Calculated properties

With DFT-LDA, we obtain for Sn substituting for Ag (site 1 of 2) in 4H-Ag (P63/mmc) (1 in 36) (remark: doubtful) a density of states within about 0.4 eV of the Fermi level of 0.261 states/eV per atom.
With PBEsol+DMFT, we obtain for the Pt$_{5}$Ni(010) surface (Cmmm, orthorhombic) (t$_{film}$ = 5.8 Å) a theoretical band gap of 0.0 eV.
Calculations on TiSnPtS$_{6}$ (R3, rhombohedral) with SevenNet-0+D3(BJ) (machine-learned potential) (remark: doubtful: it relaxed to a cell whose proportions differ from the given one's by over 8%) yield a volume of 19 Å³ per atom.
With DFT (PBEsol), we obtain for a Hf-on-Y substitution in orthorhombic perovskite yttrium scandate (1 out of 8) (remark: doubtful: the cell isn't fully relaxed) a substitution energy of 2.7 eV.
Calculations on the (0001) surface of GeSi5 (R32) (12.7 Å film, hydrogen-capped) with DFT (PBEsol) yield a surface energy relative to the bulk and H2 molecules of 0.187 J/m².
With MN12-SX, we obtain for Al$_{5}$NAs$_{3}$Sb (P1, triclinic) a theoretical gap between filled and empty levels of 0.075 eV.
Calculations on a neutral Zn monovacancy in LiNbO3-type ZnPbO$_{3}$ (40-site supercell) with DFT (PBEsol) yield a net spin moment of the cell of 2 μB and a largest spin moment on one atom of 0.147 μB.
Calculations on a neutral Li vacancy in K2Li2SSe (P4mm) (24-atom cell) with DFT (r2SCAN) yield a mean outward shift of the defect site's first shell of neighbours of 0.103 Å and a largest shift of a host atom of 0.211 Å.
With OFR2, we obtain for a neutral Te-on-Cd antisite (site 1 of 4) in Cd2ZnS2Te (P3m1) (36-atom cell, from the pure elements) (remark: doubtful: it includes the strain energy of another functional's geometry) a defect formation energy of 2.6 eV.
With DFT (PBEsol), we obtain for the SrFeO$_{2}$Cl(110) surface (C2/m, monoclinic) (t$_{film}$ = 10.8 Å) (remark: not the ground state) an electron affinity of 3.9 eV.
Calculations on the (110) surface of MnFe2Ni (P4mm) (3.4 Å film) with HISS yield a net moment of 2.8 μB per atom.
Calculations on ZrCo$_{3}$Si$_{2}$ (P6/mmm, hexagonal) with DFT-LDA yield a density of states within about 0.4 eV of the Fermi level of 0.712 states/eV per atom.
Calculations on neutral antisite In on the Co sublattice in InCoSb (F$\bar{4}$3m, cubic) (24-atom supercell, referenced to the pure elements) with DFT (PBEsol) yield a defect formation energy of 1.5 eV.
With DFT (r2SCAN), we obtain for tetragonal MnRh$_{2}$Sb a lattice constant a of 4.160 Å, a lattice constant c of 7.071 Å, a density of 10.38 g/cm³, a mean distance to the nearest neighbour of 2.730 Å and a shortest distance between two atoms of 2.730 Å.
Calculations on the Sc$_{4}$NS(010) surface (C2/m, monoclinic) (t$_{film}$ = 10.0 Å) with DFT-LDA yield a density of states within about 0.2 eV of the Fermi level of 1.056 states/eV per atom.
With DFT (r2SCAN), we obtain for a neutral Ge vacancy in a sheet of SrGe2As2 (35-atom cell) (remark: doubtful) an ionization potential of 5.1 eV.
With r2SCAN+SOC, we obtain for Ba substituting for Cs in CsAgCl3 (I4/mmm) (1 in 6) a density of states within about 0.4 eV of the Fermi level of 0.255 states/eV per atom.
With DFT (r2SCAN), we obtain for a neutral Rh monovacancy (next to 3 Ge and 8 Zn) in Rh$_{2}$Zn$_{4}$GeSi (P$\bar{6}$m2, hexagonal) (32-site supercell) a density of states within about 0.4 eV of the Fermi level of 0.210 states/eV per atom.
Calculations on Ni$_{3}$AuInBi (P3m1, trigonal) with hybrid DFT (HSE06) yield a density of states within about 0.2 eV of the Fermi level of 0.312 states/eV per atom.
Calculations on the Hg$_{2}$ZnSTe$_{2}$(100) surface (I$\bar{4}$m2, tetragonal) (t$_{film}$ = 8.7 Å) with DFT (r2SCAN) yield a mean distance to the nearest neighbour of 2.570 Å, a distance between the film's outermost nuclei of 7.036 Å and a shortest distance between two atoms of 2.483 Å.
With vdW-DF-cx, we obtain for a neutral In vacancy (site 4 of 5) in In5Ga3As3Sb5 (Cm) (32-atom cell, from the pure elements) (remark: doubtful: it includes the strain energy of another functional's geometry) a defect formation energy of 1.6 eV.
Calculations on an Ag-on-Mg substitution in chalcopyrite magnesium germanium arsenide (1 out of 10) with DFT (r2SCAN) yield a substitution energy of 2.1 eV.
With DFT-LDA, we obtain for a neutral O monovacancy in IrCoPbO$_{6}$ (P312, trigonal) (27-site supercell) (remark: doubtful: the cells may be in different spin or electronic states, so their differences needn't come from the stated change) a net spin moment of the cell of 0.722 μB.
Calculations on La$_{4}$PdSeSO (P$\bar{1}$, triclinic) with MACE-MPA-0 (machine-learned potential) yield an energy of formation of -1.8 eV per atom.